Simulation summary

the reaction SiH3OC(CH3)(CHC(CH3)(O))* → acac* + SiH3* on Si-terminated CoSi2(111), acac: acetylacetonate by r2SCAN+rVV10//rev-vdW-DF2 (remark: not checked against measurements; a lower, chelated state may have been missed) -> reaction energy with each species adsorbed separately -0.63 eV
the Σ11 (77-1)/(-5-57)[1-10] asymmetric tilt grain boundary in rock-salt MgO by r2SCAN (remark: not checked against measurements) -> separation work 2.57 J/m²
6.25 cat.% Gd + 3.12 cat.% Ce co-doped tetragonal HfO2 (P42/nmc) with compensating O vacancies on 1.56% of O sites, zero pressure, one Hf29Gd2CeO63 SQS by HSE06 on r2SCAN+rVV10 geometries (remark: the same calculation in r2SCAN+rVV10 missed its lab check) -> total energy relative to the ferroelectric orthorhombic phase (Pca21) 29.2 meV per formula unit
Cu on W's site in amorphous W4N, mean over sites by PBEsol on r2SCAN geometries (remark: not checked against measurements; a learned potential made the glass) -> E_sub with μ_Cu and μ_W set to the bulk elements 0.56 eV